Simulation summary

crystal; space group; case; method; remark; log10 of the bromine solubility (atoms per host atom) at 100 °C; log10 of the bromine solubility (atoms per host atom) at 400 °C; log10 of the bromine solubility (atoms per host atom) at 800 °C
Mo3Si; Pm-3n, cubic; interstitial Br atom (Br(i)), p(HBr) = p(H2) = 1 bar, assuming no compound formation; r2SCAN+rVV10 on rescaled r2SCAN geometries; "not checked against measurements; the small cell strains the interstitial, raising its energy"; -147.7; -84.3; -54.8
VSi2; P6_222, hexagonal; interstitial Br atom (Br(i)), Br on the Si site with the host atom pushed off it, p(Br2) = 1 bar, assuming no compound formation; r2SCAN+rVV10 on rescaled r2SCAN geometries; "not checked against measurements; the lowest interstitial has a host atom off its site, which may take a high barrier to reach; in the undisturbed crystal it would dissolve less, bind to vacancies much more strongly and perhaps move faster"; -111.5; -63.9; -41.7
TiSi; Pnma; interstitial Br, Br takes a site of Si and pushes that atom out, under 1 bar of Br2, if no compound forms; DFT-r2SCAN; "not checked against measurements; the lowest interstitial has a host atom off its site, which may take a high barrier to reach; in the undisturbed crystal it would dissolve less, bind to vacancies more strongly and perhaps move faster; the small cell strains the interstitial, raising its energy"; -93.8; -54.1; -35.6
Ni; Fm-3m, cubic; interstitial Br atom (Br(i)), ferromagnetic host, exposed to HBr and H2 at 1 bar each, provided no compound precipitates; PBEsol on rescaled RPBE geometries; "not checked against measurements; the small cell strains the interstitial, raising its energy"; -94.6; -54.5; -35.7